Simulation summary

With r2SCAN+rVV10, we obtain for In3SbS6 (space group P2_1/m) a calculated direct-gap volume deformation potential aV of 0.03 eV and an incompressibility K of 31.0 GPa.
Calculations on AuPdGe2 (space group P2_1/m) with r²SCAN yield a plasma frequency of 5.40 eV, an rms band velocity at the Fermi level of 8.26 ×10⁵ m/s, a λ × ρ0 of 14.8 ×10⁻¹⁶ Ω m², a minimum plasma frequency of 4.77 eV, a plasma frequency along the direction where it is highest of 5.95 eV and a ρλ along the most favorable axis of 12.6 ×10⁻¹⁶ Ω m².
With r2SCAN+U, we obtain for V2CsP5O16 (space group Pc) an effective mass of electrons of 42.00 m_e.
With r²SCAN, we obtain for TiFeRh4Zn2 (space group P4/mmm) an EFG tensor eigenvalue Vzz for Ti of -0.09 ×10²¹ V/m², a titanium electric field gradient (EFG) asymmetry parameter of 0.00, a magnitude of the Ti quadrupole coupling constant of 0.544 MHz, a max. NQR freq. (Ti) of 0.117 MHz, an EFG tensor eigenvalue Vzz for Fe of 0.29 ×10²¹ V/m² and an iron electric field gradient (EFG) asymmetry parameter of 0.00.